Simulation summary

Si3O4 in P21/c / rVV10 / mean first-shell distance at the Si site 1.815 angstrom